DFT results

CaCO, (100) surface slab, about 9 Å thick, with germanium in place of the outermost carbon by DFT (LDA) => workfunction 3.94 eV